Calculated properties

When monoclinic Sr6Sb2PSe [P21/c, #14] is calculated with r²SCAN+rVV10, the E_form is -1.4 eV/atom.
We ran r²SCAN+U on tetragonal Rb4InU3O12 [I4/mmm, #139] and found that its E_form is -2.8 eV/atom.
We ran r²SCAN+rVV10 on rhombohedral K2Np3SnS8 [R3m, #160] and found that its E_form is -1.5 eV/atom.
When orthorhombic Mg2MnPd5 [Pbam, #55] is calculated with r2SCAN, the E_form is -0.6 eV/atom.
We ran r2SCAN on tetragonal K3(SeO4)F [I4/mcm, #140] and found that its E_form is -1.9 eV/atom.
We ran r2SCAN on Pd3Pt2In4 [C2/m] and found that its E_form is -0.5 eV/atom.
When orthorhombic K2TiSeS2 [Cmcm, #63] is calculated with r²SCAN+rVV10, the E_form is -1.6 eV/atom.
We ran r²SCAN+rVV10 on CsLaPo2 [R-3m] and found that its E_form is -1.5 eV/atom.
We ran r²SCAN+rVV10 on monoclinic K6AlSb3 [P21/m, #11] and found that its E_form is -0.6 eV/atom.
We ran r²SCAN+rVV10 on monoclinic KSnCl2F [P21/m, #11] and found that its E_form is -2.0 eV/atom.
When ErNiGa [Pnma] is calculated with r2SCAN, the E_form is -0.7 eV/atom.
When trigonal KHgScCl6 [P-31c, #163] is calculated with r²SCAN+rVV10, the E_form is -1.9 eV/atom.
When monoclinic C4H10Cl4NbS2 [P21, #4] is calculated with r²SCAN+rVV10, the E_form is -0.5 eV/atom.
When monoclinic Au2GaBi2 [C2/m, #12] is calculated with r2SCAN, the E_form is 0.0 eV/atom.
When triclinic C36H34O4 [P-1, #2] is calculated with r²SCAN+rVV10, the E_form is -0.1 eV/atom.
We ran r2SCAN on orthorhombic EuNi2PH [Cmcm, #63] and found that its E_form is -0.8 eV/atom.
When C14H12O8Zn2 [I41/a] is calculated with r²SCAN+rVV10, the E_form is -0.6 eV/atom.
When triclinic C16H14O2S [P-1, #2] is calculated with r²SCAN+rVV10, the E_form is -0.1 eV/atom.
We ran r2SCAN on orthorhombic Sn2O(PO4)2 [Pnma, #62] and found that its E_form is -2.1 eV/atom.
When orthorhombic PbY2IrO8 [Cmmm, #65] is calculated with r2SCAN, the E_form is -2.1 eV/atom.
When monoclinic CaLuAl3O7 [P21, #4] is calculated with r2SCAN, the E_form is -3.4 eV/atom.
We ran r2SCAN on orthorhombic Nb4CAs2 [Pbam, #55] and found that its E_form is -0.7 eV/atom.
We ran r2SCAN on cubic ScFe3C [Pm-3m, #221] and found that its E_form is 0.0 eV/atom.
We ran r²SCAN+rVV10 on triclinic C14H26MgO20S2 [P-1, #2] and found that its E_form is -0.9 eV/atom.
When LaRh2P [Cmmm] is calculated with r2SCAN, the E_form is -1.1 eV/atom.
We ran r²SCAN+rVV10 on cubic NaCe3Se4 [Pm-3m, #221] and found that its E_form is -2.0 eV/atom.
When triclinic C8H8HoNO9 [P-1, #2] is calculated with r²SCAN+rVV10, the E_form is -1.0 eV/atom.
When monoclinic Mn5O8 [C2/m, #12] is calculated with r²SCAN+U, the E_form is -1.9 eV/atom.
When orthorhombic Mg6PtAu5 [Immm, #71] is calculated with r2SCAN, the E_form is -0.7 eV/atom.
When monoclinic Tl2PuO2F4 [C2/m, #12] is calculated with r²SCAN+U, the E_form is -2.5 eV/atom.
We ran r2SCAN on orthorhombic Mg6Zn2In [Immm, #71] and found that its E_form is -0.1 eV/atom.
We ran r2SCAN on Ti2PtZn2 [I4/mmm] and found that its E_form is -0.5 eV/atom.